Calculated properties

crystal; symmetry; case; method; formation energy from the elements [eV per atom]
O8Ta2Zn3; No. 15; -; r2SCAN; -2.44
Ca15CuS16; I4/mmm; -; HSE06; -2.15
S15SbZn16; No. 217; non-spin-polarized; r2SCAN; -0.87
AlBaGeH; No. 156; -; r²SCAN+rVV10; -0.66
Cu26Pb; No. 225; -; r2SCAN; 0.06
Ba2CuIO2; No. 166; -; r²SCAN+rVV10; -2.16